Calculated properties

compound	system	theory	remark	result
oxygen vacancy near the a-SiO2/a-InGaZnO4 interface	in the amorphous SiO2, 1.6 Å away from interface 1	DFT-r2SCAN	one site in one model; a metastable level in HSE06; a nearby site is lower; a lower state of another sort isn't counted; the same calculation in HSE06 missed its lab check	trap energy ET − EV for the +1/0 transition, with respect to the a-InGaZnO4 valence band 0.54 eV
V_O with added H near the a-Al2O3/a-InGaZnO4 interface	in the amorphous InGaZnO4, 0.2 Å away from interface 1	TASK	one site in one model; a metastable level in HSE06; the glass itself may hold the carrier; the passivant doesn't stay bonded at the defect; its depth differs with its charge; the same calculation in HSE06 missed its lab check	trap energy ET − EV for the +2/+1 transition, with respect to the a-InGaZnO4 valence band 0.22 eV